Computed values

Within r2SCAN, Ag3Al5 (space group C2/m) is found to have a mean atoms-in-molecules (AIM) basin volume for Ag of 20.6 Å3 and a mean atoms-in-molecules (AIM) basin volume for Al of 13.9 Å3.
trigonal intermetallic Rh₂PtGa₂ (space group P3̄m1, #164) was studied in r2SCAN, where its K_0 equals 184 GPa.
triclinic Li₈OsO₆ (lithium osmium oxide) (space group P1̄, #2) was studied in r2SCAN, where its cohesive energy including spin-orbit coupling equals 4.33 eV/atom.
triclinic intermetallic Ti₂Ta (space group P1̄, #2) was studied in r2SCAN, where its average volume per atom equals 17.6 A^3/atom.
monoclinic silver antimony disulfide (space group C2/c, #15) was studied in r2SCAN, where its effective mass of electrons along the crystallographic b axis equals 0.49 m_0, its electron effective mass along [001] equals 0.56 m_0 and its electron effective mass m* parallel to the reciprocal axis a* equals 2.6 m_0.
Within r2SCAN+rVV10, trigonal CaInPuBr₆ (calcium indium plutonium bromide) (space group P3̄1c, #163) is found to have an energy above the ground-state hull of 37 meV/atom, a cohesive energy of the solid of 3.70 eV/atom, a calculated density of 4.48 g/cm3 and a formation energy with SOC of -1.739 eV/atom.
Within r2SCAN, monoclinic Mn₂PdTe₄ (manganese palladium telluride) (space group C2/m, #12) is found to have a Mn-3d N(E_F) per eV per Mn atom of 0.24, a Pd-4d N(E_F) per eV per Pd atom of 0.40, a Te-5s N(E_F) per eV per Te atom of 0.019 and a Te-5p N(E_F) per eV per Te atom of 0.46.
cubic Ni₅PdS₈ (nickel palladium sulfide) (space group F4̄3m, #216) was studied in r2SCAN, where its Curie transition temperature equals 105 K, its MFA critical temperature T_c equals 135 K, its T_CW equals -109 K and its magnon bandwidth W equals 293 meV.
Within r2SCAN, tetragonal ScRh₂PdB (scandium rhodium palladium boride) (space group P4/mmm, #123) is found to have a main component V_zz of the EFG tensor at Pd of -4.28 ×10²¹ V/m², an EFG asymmetry (Pd) of 0.00, a Pd NQCC (absolute value) of 68.3 MHz, a highest pure quadrupole resonance frequency of palladium of 20.5 MHz, a main component V_zz of the EFG tensor at B of 0.37 ×10²¹ V/m² and an EFG asymmetry (B) of 0.00.
Pt4ZnAl3 (space group I4/mmm) was studied in r2SCAN, where its free-carrier plasma frequency equals 6.63 eV, its root-mean-square Fermi velocity equals 8.91 ×10⁵ m/s, its product of resistivity and mean free path equals 11.7 ×10⁻¹⁶ Ω m², its lowest free-carrier plasma energy equals 5.23 eV, its max. plasma freq. equals 8.78 eV and its product of bulk resistivity and mean free path (ρ_0λ) along the optimal axis equals 7.50 ×10⁻¹⁶ Ω m².
tetragonal Ba₃Nb₂O₅S₂ (space group I4/mmm, #139) was studied in r2SCAN, where its density of states at the Fermi level equals 0.21 per eV per atom.
Within r2SCAN+rVV10, monoclinic intermetallic Ba₂AgBi₂ (space group C2/m, #12) is found to have an interband imaginary permittivity ε″ at 0.5 eV of 2.5, an interband imaginary permittivity ε″ at 0.75 eV of 3.0, an interband imaginary permittivity ε″ at 1 eV of 5.7, an interband imaginary permittivity ε″ at 1.25 eV of 8.7, an interband imaginary permittivity ε″ at 1.5 eV of 13 and an interband imaginary permittivity ε″ at 2 eV of 17.
triclinic C₈H₂₀Ga₂O₂ (space group P1̄, #2) was studied in r2SCAN+rVV10, where its energy offset between the first and second valence bands equals 0.01 eV.
hexagonal ordered ScAs₀.₅P₀.₅ (space group P6₃/mmc, #194) was studied in r2SCAN, where its average volume per atom equals 19.9 A^3/atom.
Within HSE06, rhombohedral MnMoF₆ (manganese molybdenum fluoride) (space group R3̄, #148) is found to have a calculated minimum direct band gap of 2.36 eV.
monoclinic Ba₄As₂IBr (space group P2/m, #10) was studied in HSE06, where its calculated VBM–CBM gap equals 1.73 eV.